Computed values

* gaseous TiCl2(NEt2), name: dichloro(diethylamido)titanium: binary-encounter-Bethe (BEB) theory on Hartree-Fock orbitals with an ωB97M-V threshold (remark: not checked against measurements) total electron-impact ionization cross section at 8 eV 0.0132 Å², total electron-impact ionization cross section at 10 eV 0.180 Å²
* gaseous Ir(cod), name: (1,5-cyclooctadiene)iridium: binary-encounter-Bethe (BEB) theory on G0W0 levels//ωB97X-D3(BJ) (remark: not checked against measurements) total electron-impact ionization cross section at 8 eV 0.684 Å², total electron-impact ionization cross section at 10 eV 2.30 Å², total electron-impact ionization cross section at 12 eV 4.45 Å², total electron-impact ionization cross section at 15 eV 8.50 Å², total electron-impact ionization cross section at 20 eV 15.3 Å², total electron-impact ionization cross section at 30 eV 24.4 Å²